First-principles data

CaSc4O6 in Cmcm by r2SCAN → theoretical density 4.12 g/cm^3, E_hull (compound itself excluded from the hull) 50 meV atom⁻¹, energy of cohesion 6.66 eV/atom, density of states at the Fermi level 0.32 per eV per atom
FeLaO6SnSr in #4 by HSE06, on the structure from r2SCAN+U → electronic dielectric constant 4.44
As8Ga7In (311) surface in #216 by r2SCAN → surface energy σ 0.84 J/m²
thortveitite-type In2Ge2O7 in C2/m by HSEsol → calculated energy band gap 3.97 eV; vs experimental value: band gap = 4.43 eV
Ge2W (102) surface in #62 by r2SCAN → surface energy σ 1.73 J/m²
Mg2P3SbSi2 (40-1) surface in #5 by r2SCAN → surface energy σ 0.78 J/m²
SrGa2S4 in Cccm by Boltzmann equation in r2SCAN → relative coherence contribution to the lattice thermal conductivity at 300 K (BTE, r2SCAN) 4.00 %, r2SCAN Boltzmann-transport lattice thermal conductivity anisotropy (highest/lowest direction) at 300 K 2.67, smallest principal value of the lattice thermal conductivity tensor at 300 K from the Boltzmann transport equation with r²SCAN 2.44 W/m-K, ⟨Γ/ω⟩ (phonon BTE, r2SCAN, 300 K) 2.20 %, lattice thermal conductivity (κxx + κyy + κzz)/3 at 300 K (r2SCAN, BTE) 3.80 W/m-K
Mg2O8Te3 in #15 by AMSET (on r2SCAN's bands) → electron mobility (μe) in the PD 4.2 cm²/(V s), photodiode hole mobility μh 6.5 cm²/(V s)